{"formula": "gas-phase dissociation LaH(vinyl)2⁺ (rearranged) → La(vinyl)2 + H⁺", "xc": "ωB97M-V//ωB97X-D3(BJ)", "remark": "not checked against measurements", "dissociation energy at 0 K [eV]": 11.48}
{"formula": "a-ZrO₂/a-Al₂O₃ interface with a nearby oxygen vacancy", "case": "4.2 Å deep in the a-ZrO₂ layer measured from interface 1, bonded to 3 Zr", "xc": "DFT-HSE06", "remark": "one site in one model", "net spin moment (charge state 0) [μB]": 0.00, "shortest distance across the vacancy, Zr-Zr (charge state 0) [Å]": 3.20}
{"formula": "a-TiO₂ (4.1 OH/nm²)", "case": "reaction [C4H9S]* + TiCl4 → Cl* + [C4H9S]TiCl3 at a full inhibitor layer of butanethiol (bound by BuSH + OH* → C4H9S* + H2O; 2.7 per nm²), less one molecule per cell,, supercell area of 1.46 nm²", "xc": "HSE06-D3(BJ)//r2SCAN+rVV10", "remark": "not checked against measurements; in the adsorbed product the ligand only bridges to the surface; one patch of a glass that a learned potential made", "reaction energy (from the separated reactants to the adsorbed products) [eV]": -1.33}
{"formula": "beta-silicon nitride", "sg": "P6₃/m", "case": "As_Si defect, most favourable atomic arrangement for each defect charge", "xc": "DFT-r2SCAN", "remark": "not checked against measurements", "relaxation volume (charge -1, Fermi level at the valence band top) [Å³]": 5.3, "relaxation volume (charge -1, Fermi level at the conduction band bottom) [Å³]": 3.0, "slope of the formation energy with tensile biaxial strain in the (001) plane (charge -1, Fermi level at the valence band top) [meV/%]": -237, "slope of the formation energy with tensile strain under uniaxial stress along [100] (charge -1, Fermi level at the valence band top, minimum over orientations) [meV/%]": -152, "slope of the formation energy with tensile strain under uniaxial stress along [100] (charge -1, Fermi level at the valence band top, maximum over orientations) [meV/%]": 18}
{"formula": "RuI on CsCl-structured RuSi(110), mixed Ru/Si termination", "xc": "rev-vdW-DF2", "remark": "this method missed its lab check", "formation energy (against Ru(s), HI(g) and H2(g)) [eV]": -0.09}
{"formula": "amorphous InGaZnO4", "case": "O atom (of a hydroxyl; neighbours Ga at 2.11 Å (which has 5 O), Zn at 2.11 Å (6 O), In at 2.19 Å (5 O); H at 0.969 Å; 0.97 Å from the defect) at interstitial H (charge +1; as a hydroxyl; nearest metals Ga at 2.6 Å, In at 2.6 Å, Zn at 2.6 Å, Zn at 2.9 Å and Ga at 3.2 Å)", "xc": "r2SCAN with half a core hole", "remark": "such values missed their lab check; a learned potential made the glass; includes a lasting rearrangement of the glass", "shift of the onset of the O K-edge absorption (relative to the same atom without the defect) [eV]": 1.97, "shift of the centroid of the O K-edge absorption (relative to the same atom without the defect) [eV]": 1.25}
{"formula": "cubic silicon carbide", "sg": "F4̄3m", "case": "interstitial lithium at a (110) antiphase domain boundary, after in-plane rigid-body translation from the ideal configuration, in the +1 charge state", "xc": "DFT-r2SCAN", "distance from Li to its nearest atom (on the lowest site in the fault) [Å]": 1.874, "distance from Li to its nearest atom (far from the fault) [Å]": 1.889}
{"formula": "an extra Ru atom in amorphous MgSiO3", "case": "charge 0, mean over cells' lowest sites", "xc": "DFT-r2SCAN", "remark": "this method missed its lab check; a learned potential made the glass", "distance from Ru to its nearest atom [Å]": 2.02}
{"formula": "O-site N dopant in amorphous InGaZnO (In/Ga/Zn = 2/1/2)", "case": "Fermi level at the conduction-band minimum, relative to ½N₂ and ½O₂", "xc": "HISS", "remark": "a learned potential made the glass; not checked against measurements, and a related check on crystals missed", "standard deviation over sites of the formation energy (charge +1) [eV]": 0.54, "standard deviation over sites of the formation energy (charge -1) [eV]": 0.34}
{"formula": "In-doped wurtzite AlN with In on 41.7% of cation sites", "case": "0 GPa, one Al₂₈In₂₀N₄₈ quasirandom supercell, spatially uniform +P to −P switching through P6_3/mmc", "xc": "DFT-r2SCAN", "remark": "the same calculation in r2SCAN+rVV10 missed its lab check; real films switch at far lower fields", "intrinsic coercive field from the path's steepest slope (forward) [MV/cm]": 36.2, "intrinsic coercive field from the path's steepest slope (backward) [MV/cm]": 36.4}
{"formula": "the reaction Mo(PhEt)* → Mo(cyclo[C(CHCH3)CHCHCHCHCH])* + H* on Mo(110)", "case": "PhEt: ethylbenzene", "xc": "optB88-vdW//rev-vdW-DF2", "remark": "the same calculation in rev-vdW-DF2 missed its lab check", "activation barrier from the adsorbed reactant [eV]": 0.55}
{"formula": "monoclinic ordered Ga₀.₁₂₅Al₀.₈₇₅N", "sg": "Cm", "case": "Ta_Al defect, atomically ordered alloy, substitution at the 4b Wyckoff site, 4 neighbouring N atoms, average site–N distance 1.89 Å", "xc": "DD-RSH-CAM", "remark": "spin-orbit coupling matters here, and is left out; less sure for a partly filled d or f shell; a charge may not be stable", "transition level above valence band (0/-1) [eV]": 5.79, "transition level below conduction band (0/-1) [eV]": 0.20, "transition level above valence band (-1/-2) [eV]": 5.97, "transition level below conduction band (-1/-2) [eV]": 0.01}
{"formula": "first intermediate in the aqueous cleavage of the Si-O bond of Si(OH)2(O⁻)-OSiH3 (a cluster model of SiO2 in an alkali) by water (helped by H3PO4)", "case": "3 further explicit waters, etchant at 1 mol/L, associative path; at this point: adduct", "xc": "B3LYP-D4/C-PCM", "Si-O distance (bond to the leaving group) [Å]": 1.714}
{"formula": "Cl atom loss from gaseous SnClI₃ to form SnI₃", "xc": "PBE0-D3(BJ)//ωB97X-D3(BJ)", "remark": "not checked against measurements", "bond dissociation energy at 0 K [eV]": 3.32}
{"formula": "alpha-quartz silica", "sg": "P3₂21", "case": "Cu_Si defect, most favourable atomic arrangement for each defect charge", "xc": "DD-r2SCAN", "remark": "the supercell may bias an open shell's anisotropy; not checked against measurements", "slope of the formation energy with tensile biaxial strain in the (001) plane (charge -1, Fermi level at the valence band top) [meV/%]": -50, "slope of the formation energy with tensile strain under uniaxial stress along [100] (charge -1, Fermi level at the valence band top, minimum over orientations) [meV/%]": -31, "slope of the formation energy with tensile strain under uniaxial stress along [100] (charge -1, Fermi level at the valence band top, maximum over orientations) [meV/%]": -2}
{"formula": "gas-phase reaction cyclo[C(C(CH3)2)CHCHC(CH2)CHCH] → cyclo[C(C(CH2)(CH3))CHCHC(CH2)CHCH] + H", "xc": "r2SCAN-D4//PBE0-D3(BJ)", "reaction enthalpy at 298 K [kJ/mol]": 265.6}
{"formula": "a-Al₂O₃ (7.2 OH/nm²)", "case": "reaction O-H* + GeH4 → O-GeH3* + H2, supercell area of 1.11 nm²", "xc": "HSE06-D3(BJ)//r2SCAN+rVV10", "remark": "r2SCAN+rVV10 missed its lab check on barriers; a higher saddle may lie on the way; a lower path may exist; one patch of a glass that a learned potential made; other bonds change too; the slab has a lower form", "transition-state energy (relative to the separated reactants) [eV]": 1.21}
{"formula": "W(100) without adsorbates", "case": "one impact of a neutral 25 eV He atom, incident along the normal, on a line that passes 0.35 Å from W 1.5 Å below the top and 1.87 Å from W 3.1 Å below the top, slab at 0 K, depths below the host's highest atom, negative above it", "xc": "r2SCAN molecular dynamics", "remark": "one trajectory, not a mean", "kinetic energy of the slab (at 11.1 fs) [eV]": 0.38, "kinetic energy of the slab (at 13.3 fs) [eV]": 1.41, "kinetic energy of the slab (at 18.5 fs) [eV]": 2.46, "kinetic energy of the slab (at 22.6 fs) [eV]": 2.45, "kinetic energy of the slab (at 26.5 fs) [eV]": 2.30, "kinetic energy of the slab (at 30.5 fs) [eV]": 2.08}
{"formula": "perovskite SrTiO₃ with 4 Sr replaced by Ca in a supercell of 8 formula units", "case": "one quasi-random cell, (001) film clamped to the lattice of SrVO3, space group Pm, pseudocubic axes a ≤ b", "xc": "r2SCAN+rVV10", "remark": "not checked against measurements; for one orientation of the dopants", "lattice constant a [Å]": 3.818, "lattice constant b [Å]": 3.818, "lattice constant c [Å]": 3.905, "volume per formula unit [Å³]": 56.94}
{"formula": "C at the Σ5 (210)[001] symmetric tilt grain boundary in fcc Ir", "case": "interstitial, 1.21 solute atoms per nm²", "xc": "PBEsol + SOC + Landauer transport", "remark": "the same calculation in r2SCAN missed its lab check on pure metals' clean boundaries; may not be converged", "specific resistance added to the clean boundary's [fΩ m²]": 0.011, "specific resistance [fΩ m²]": 0.508, "mean electron reflection probability [%]": 49.8, "Landauer conductance per area [×10¹⁵ S/m²]": 0.9816}
{"formula": "clean TiN (100) facet", "case": "reaction [C5H8O2]H* + RuO4 → [C5H8O2]ORuO2(OH)* at a full inhibitor layer of pivalic acid (bound by tBuCOOH → C5H9O2* + ½ H2; 3.9 per nm²), supercell area of 1.78 nm²", "xc": "rev-vdW-DF2//r2SCAN+rVV10", "remark": "not checked against measurements; the reference layer relaxed to a lower form", "reaction energy (from the separated reactants to the adsorbed products) [eV]": -0.78}
{"formula": "calcium substituting for lead at the 180-degree domain wall on (100) in tetragonal PbTiO₃", "case": "strained to match SrTiO₃ in a and b, defect carrying charge 0 at (0, 0, 0) in units of the non-polar parent's lattice vectors, sheet density of one defect per 65 Å² of wall", "xc": "PBEsol on r2SCAN+rVV10 geometries", "remark": "not checked against measurements", "binding energy to the wall (positive if they attract) [eV]": -0.002, "size of its energy difference between the two domains [eV]": 0.001}
{"formula": "In-Ga-Zn oxide (amorphous, 1:1:4 metal atomic ratio)", "case": "Zn atom (bonded to 4 O; 3.12 Å from the defect) at an O vacancy (charge 0; the missing O was bonded to 1 In, 1 Ga and 1 Zn; nearest metals In at 1.1 Å, Zn at 1.8 Å, Ga at 2.9 Å, Zn at 3.1 Å and Zn at 3.3 Å)", "xc": "DFT-r2SCAN", "remark": "not checked against measurements; a learned potential made the glass; with the core hole its sign may differ", "initial-state Zn 1s binding-energy shift (relative to its element's mean in the defect-free film) [eV]": 0.00, "initial-state Zn 1s binding-energy shift (relative to the same atom without the defect) [eV]": -0.08}
{"formula": "Cl atom loss from gaseous CoFCl₂ to form CoFCl", "xc": "PBE0-D3(BJ)//ωB97X-D3(BJ)", "remark": "not checked against measurements", "bond dissociation energy at 0 K [eV]": 2.07}
{"formula": "hexagonal wurtzite AlN", "case": "(0001) film, biaxial in-plane strain of -1%", "xc": "r2SCAN+rVV10", "remark": "not checked against measurements", "longitudinal sound speed along c at open circuit [km/s]": 11.45}
{"formula": "clean (111) facet of Cu", "case": "inhibitor layer of 2,2,6,6-tetramethyl-3,5-heptanedione (enol) (bound by Hthd → C11H19O2* + ½ H2), supercell area of 1.48 nm²", "xc": "r2SCAN+rVV10", "remark": "this method missed its lab check on layers' densities and losses", "saturation coverage (until sites run out or further molecules gain over 0.5 eV less than the first) [molecules per nm²]": 1.3}
{"formula": "cubic indium phosphide", "sg": "F4̄3m", "case": "Gd_In defect", "xc": "r2SCAN+rVV10", "distance from the Gd atom to its nearest neighbour, P (charge 0) [Å]": 2.68, "displacement of the Gd atom from the lattice site (charge 0) [Å]": 0.16}
{"formula": "dangling bond of a carbon antisite (top-layer silicon site, bonded to three carbon atoms) near the polar-face 4H-SiC–SiO₂ interface of model 4", "case": "0.9 Å into the 4H-SiC from interface 1, the Si face, (0001), of 4H-SiC against SiO2, total charge 0, reaction: C-H + HF → C-F + H2", "xc": "RPBE + transition-state theory with a kT/h prefactor", "remark": "one path at one site in one model; an end point may not be fully relaxed; more than one step, with one saddle converged; a lower spin state wasn't relaxed; not checked against measurements", "log10 of the zero-point-corrected forward rate per second (at 125 °C)": -34.9, "log10 of the zero-point-corrected forward rate per second (at 400 °C)": -15.1, "log10 of the zero-point-corrected reverse rate per second (at 125 °C)": -25.4, "log10 of the zero-point-corrected reverse rate per second (at 400 °C)": -9.5}
{"formula": "(111) surface of cubic bixbyite In₂O₃, initially clean, after substitution of 2 F for each of 5.1 O atoms per nm²", "case": "cell area 1.78 nm²", "xc": "r2SCAN+rVV10", "remark": "a rebuilt layer, which a real surface needn't reach", "highest occupied level of the slab's upper half (relative to vacuum) [eV]": -7.70, "lowest unoccupied level of the slab's upper half (relative to vacuum) [eV]": -5.68}
{"formula": "α-cobalt", "case": "Ge_Co defect", "xc": "DFT-PBEsol", "local moment on the solute [μB]": -0.1, "change in the total moment from the defect [μB]": -3.4}
{"formula": "isolated neutral Na–W atom pair", "case": "most stable electronic state found, E = 0 for the dissociated atoms", "xc": "scalar-relativistic CCSD(T)", "remark": "not checked against measurements; lacks spin-orbit coupling, which matters here", "interaction energy (0.9 Å apart) [eV]": 143.1, "interaction energy (1 Å apart) [eV]": 94.63, "interaction energy (1.1 Å apart) [eV]": 63.03, "interaction energy (1.2 Å apart) [eV]": 41.70, "interaction energy (1.3 Å apart) [eV]": 27.83, "interaction energy (1.4 Å apart) [eV]": 18.82}
{"formula": "one Sc atom adsorbed on suspended graphene with an SW(55-77) defect", "xc": "rev-vdW-DF2 on r2SCAN+rVV10 geometries", "remark": "the same calculation in r2SCAN+rVV10 missed its lab check", "binding energy (at its deepest site, against the free atom, positive if bound) [eV]": 3.17, "energy relative to the free atom (at the transition state for passing through) [eV]": 1.41, "energy relative to an adatom on the pristine sheet (at its deepest site) [eV]": -1.63, "energy relative to an adatom on the pristine sheet (at the transition state for passing through) [eV]": 2.95}